| Formula | Space group | Theory | Calculated electronic band gap [eV] |
|---|---|---|---|
| AgCuCl6 | R-3 | DFT-LDA | 0.00 |
| La2TaVO8 | I-4m2 | r2SCAN0 | 6.08 |
| IrCu | P4mm | hybrid DFT (HSE06) | 0.00 |
| Cs2AlF5 | P4/mmm | hybrid DFT (HSE06) | 7.63 |